Computed values

| Formula | Theory | Result |
|---|---|---|
| tetragonal TaO2(110)/tetragonal Sr3Ti2O7(001) | r²SCAN+rVV10 | minimum interfacial distance 1.83 angstrom; dipole potential step across the interface 2.19 eV |
| tetragonal TiAl3(001)/tetragonal ZnP2(001) | r²SCAN+rVV10 | minimum interfacial distance 2.39 angstrom; dipole potential step across the interface 0.26 eV |
| tetragonal In(101)/tetragonal AgAlS2(101) | r²SCAN+rVV10 | minimum interfacial distance 2.59 angstrom; dipole potential step across the interface -0.98 eV |
| cubic LuS(100)/cubic GeTe(100) | r²SCAN+rVV10 | minimum interfacial distance 2.90 angstrom; dipole potential step across the interface -1.57 eV |
| cubic LaMg(100)/tetragonal K2HgO2(001) | r²SCAN+rVV10 | minimum interfacial distance 2.21 angstrom; dipole potential step across the interface -0.54 eV |
| tetragonal BaNb4O6(001)/cubic KBr(100) | r²SCAN+rVV10 | minimum interfacial distance 2.83 angstrom; dipole potential step across the interface 0.23 eV |
| cubic Ta(100)/rhombohedral BaGeF6(10-10) | r²SCAN+rVV10 | minimum interfacial distance 1.93 angstrom; dipole potential step across the interface 0.08 eV |
| tetragonal TiAlN2(001) [rock salt (100)]/cubic Sr3BiN(110) | r²SCAN+rVV10 | minimum interfacial distance 2.65 angstrom; dipole potential step across the interface 0.04 eV |
| cubic YRh2(100)/HfO2(010) [Pbca] | r²SCAN+rVV10 | minimum interfacial distance 2.19 angstrom; dipole potential step across the interface -0.38 eV |
| orthorhombic Ni2Si(100)/SiO2(110) [I-42d] | r²SCAN+rVV10 | minimum interfacial distance 1.68 angstrom |
| tetragonal TiAlN2(001) [rock salt (100)]/orthorhombic FeAs2(101) | r²SCAN+rVV10 | minimum interfacial distance 1.97 angstrom; dipole potential step across the interface -2.82 eV |
| monoclinic Cu6Sn5(001)/cubic CdTe(110) | r²SCAN+rVV10 | minimum interfacial distance 2.52 angstrom; dipole potential step across the interface -0.08 eV |
| hexagonal Be(0001)/orthorhombic CaSnO3(001) | r²SCAN+rVV10 | minimum interfacial distance 1.55 angstrom; dipole potential step across the interface 1.91 eV |
| monoclinic CoGe(001)/tetragonal SrS2(001) | r²SCAN+rVV10 | minimum interfacial distance 2.09 angstrom; dipole potential step across the interface -1.50 eV |
| orthorhombic MoP2(021)/rhombohedral Sb2TeSe2(0001) | r²SCAN+rVV10 | minimum interfacial distance 2.76 angstrom |
| P63/mmc La(0001) on P63/mmc MoSe2(0001) | r²SCAN+rVV10 | minimum interfacial distance 3.02 angstrom; dipole potential step across the interface -1.07 eV |